Calculated properties

reaction SiF$_{3}$-SiH(SiH$_{3}$)$_{2}$ + H2O (Si-Si cleavage, aqueous, Si cluster model), in neat water with 3 additional explicit waters, associative route by PBE0-D3(BJ)/SMD//B3LYP-D4 (remark: this method missed its lab check) => complexation free energy at 25 °C (reactant complex minus separated reactants) 23.8 kJ/mol, ΔG of TS1 for Si-O bond formation at 25 °C with respect to the separate reactants 27.0 kJ/mol, Gibbs energy change from the separated reactants to the first intermediate (adduct) at 25 °C 9.9 kJ/mol, G(TS2) − ΣG(isolated reactants) for the Si–O bond-forming step at 25 °C 45.9 kJ/mol, Gibbs free energy change from the separated reactants to the second intermediate, an adduct, at 25 °C 32.9 kJ/mol, free energy of the third transition state (Si-O bond breaking with hydrogen transfer) with respect to the isolated reactants at 25 °C 42.9 kJ/mol
amorphous 1:4:1 indium-gallium-zinc oxide, O atom (bonded to 3 Ga at 1.82 to 1.88 Å), non-defective cell, melt-quench realization 4 by DFT-r2SCAN (remark: such values missed their lab check; a learned potential made the glass) => ¹⁷O quadrupolar coupling constant C_Q 5.23 MHz, asymmetry parameter of the nuclear quadrupole interaction 0.12
oxidative addition reaction MoCl$_{4}$ + Cl$_{2}$ → MoCl$_{6}$ in the gas phase by ωB97M-V on a saddle from the learned potential OrbMol-v2 (remark: not checked against measurements; DFT didn't confirm this saddle) => E$_{el}$(TS) − ΣE_el(isolated reactants) for the singlet path 90.6 kJ/mol
GaN, Al-Si pair (Al$_{\mathrm{Ga}}$–Si$_{\mathrm{Ga}}$), charge state +1, Cs symmetry by DFT-r2SCAN (remark: further local modes may be missing) => average Si–N bond length over 4 bonds to the defect Si 1.783 Å, average Al–N bond length over 4 bonds to the defect Al 1.903 Å, total magnetic moment (spin contribution) 0 μB